Simulation summary

Q: What does mBEEF give for KNaTl₂Br₄ (P2/m, #10)?
A: The harmonic mean of the directional hole effective masses is 0.995 m0.

Task: estimate the HISS result for Mg₄La₂AlInO₂ (I4/mmm, #139).
Answer: mean atomic volume 20.4 A^3/atom

Task: estimate the DFT (r2SCAN) result for RbK₄AuBi₂ (R3̄m, #166).
Answer: harmonic mean of the directional hole effective masses 0.665 m0

Task: estimate the optB88-vdW result for BaHAt (P4/nmm, #129).
Answer: mean atomic volume 30.8 A^3/atom